DFT results

According to PBEsol ΔSCF on r²SCAN+rVV10 geometries, an F atom (bonded to Si) of intact adsorbed SiF4 on amorphous HfO<sub>2</sub> bearing 6.7 fluorine atoms per square nanometer (coverage 0.84 per nm²) (remark: not checked against measurements; one small patch, and a learned potential made the glass; the surface is metastable, as it has a lower form; a bond of the surface opens) has a F 1s XPS chemical shift referenced to the F atom bonded to Si in the free SiF<sub>4</sub> molecule of -2.49 eV. At the PBEsol ΔSCF on r²SCAN geometries level, the lanthanum-lanthanum pair (LaHf–LaZr) in ordered Hf<sub>0.5</sub>Zr<sub>0.5</sub>O<sub>2</sub> (space group Pc) (polar orthorhombic phase, Hf and Zr in alternate (001) planes, charge 0, atom: O with 1 O at 1.50 Å, 2 Hf at 2.21 to 2.27 Å and 1 Zr at 2.40 Å, 4.5 Å from the defect) (remark: such values missed their lab check; less sure, as charge may have moved towards the hole) shows an O 1s core-level shift relative to the same site in the perfect crystal of 2.86 eV and an O 1s XPS chemical shift vs. the mean of all oxygen sites in the defect-free crystal of 2.63 eV. According to HISS, In on Hf's site near the interface of amorphous HfO2 on amorphous In2O3 (2.2 Å into the amorphous HfO2 from interface 1, at a site bonded to 6 O) (remark: one site in one model; involves a charge at which the stack's own anions bond to each other; the same calculation in HSE06 missed its lab check) has a defect level (+1/-1) above E<sub>V</sub> of a-In<sub>2</sub>O<sub>3</sub> of 2.03 eV. At the HSE06 level, the C interstitial near the SiO<sub>2</sub>/Si(001) interface (model 2) (1.3 Å into the Si from interface 1, bonded to 3 Si at charge +1, bonded to 3 Si at charge -2) (remark: one site in one model; one charge is only metastable; its rebonding leaves an atom further out short of a bond; this method missed its lab check; includes rebonding) shows a charge transition level above the Si VBM for -2 → -1, at the fixed geometry of the initial charge state of 1.16 eV, an energy gained by relaxing the defect in charge state -1 from the geometry of charge state -2 of 0.30 eV and a mass-weighted distortion ΔQ (-1/-2) of 4.7 amu^½ Å. At the RPBE//r²SCAN+rVV10 level, the reaction SiH2Cl* + H* → SiH2* + HCl(g) (elimination from an adsorbed fragment; the group's Cl leaves with the other site's H) at two bonded surface atoms (Si-SiH2Cl and C-H) on otherwise hydrogen-terminated 4H-SiC(11-20) surface (1.07 nm² cell) (remark: not checked against measurements; the reference surface relaxed to a lower form) shows an activation energy E<sub>a</sub> of 3.61 eV and a backward activation energy from the adsorbed product complex of 0.98 eV. According to PBEsol, silicon impurity diffusion along the Σ7 [-111](321) STGB of FCC rhodium (remark: the same calculation in r2SCAN missed its lab check) has a diffusion barrier of the Si_RhV_Rh pair along [-111] of 1.37 eV, a diffusion barrier of the Si_RhV_Rh pair along [1-45] of 1.58 eV and an E<sub>m</sub> of the Si interstitial/interstitialcy along [1-45] of 2.55 eV. At the LAK on r²SCAN geometries level, a Ga atom (bonded to 5 O; 3.70 Å from the defect) at an O vacancy (charge 0; the missing O was bonded to 3 Ga; nearest metals Ga at 1.5 Å, Ga at 1.8 Å, Ga at 2.4 Å, Ga at 2.9 Å and In at 3.6 Å) in non-crystalline In-Ga oxide of metal composition In:Ga = 1:5 (remark: such values missed their lab check; a learned potential made the glass) shows a ⁷¹Ga NMR quadrupolar coupling parameter C_Q of 18.5 MHz. According to HSE06 (relaxed in HSE06), interstitial H in amorphous In-Ge oxide (In:Ge = 5:1) (155-atom sample no. 5) (remark: a learned potential made the glass; the activation energy is too high, to judge by measurements on In-Ga-Zn oxides) has a long-range diffusion barrier relative to the most stable site, q = +1 of 1.13 eV. At the HSE06 level, a strontium dopant on a gallium site (SrGa) in beta-gallium oxide (on the Ga site with 6 O neighbours at a mean 2.00 Å, net spin 1 μB at charge 0 and 0 μB at charge -1) (remark: the same atoms are lower as another defect) shows a total mass-weighted distortion ΔQ (0/-1) of 2.72 amu^½ Å and a largest atomic displacement between the 0 and -1 charge states of 0.21 Å. According to r²SCAN+rVV10, H/β-Si<sub>3</sub>N<sub>4</sub>(10-10) (4.5 adatoms per nm² on the initially bare surface) (1.32 nm² cell) (remark: a rebuilt layer, which a real surface needn't reach; from a provisional projection) has an initial-state average ICOHP of the back bonds to N left unbroken, for surface Si that gains 1 added H neighbors of -9.75 eV and an avg. ICOHP (Si–N back bonds, intact), after modification, surface Si bound to 1 added H of -7.84 eV. According to PBEsol on HSE06 geometries, the sulfur-zirconium pair (SO–ZrSi) in α-quartz silica (charge +1, spin 1/2, about C1 symmetry, nucleus: Zr with 5 O at 1.90 to 2.57 Å and 1 S at 2.75 Å, part of the defect, 2.75 Å from the atom with the most spin) (remark: the isotropic part is numerically unsure by about 3 MHz; the isotropic part lacks core polarization) has an isotropic component of the ⁹¹Zr hyperfine tensor of 12.5 MHz. According to HSE06, the boron-calcium pair (BGa–CaGa) in wurtzite gallium nitride (space group P6<sub>3</sub>mc) (charge 0, spin 1/2, about Cs symmetry, nucleus: N with 4 Ga at 1.94 to 1.95 Å, 2.99 Å from the atom with the most spin, mean of 2 alike) has a ¹⁴N principal hyperfine coupling constant (smallest in magnitude) of 1.80 MHz, a nitrogen-14 hyperfine interaction tensor eigenvalue with the middle absolute value of 1.81 MHz, an A(¹⁴N) principal value (largest in magnitude) of 9.66 MHz and a core contribution to A<sub>iso</sub>(¹⁴N) of -2.53 MHz.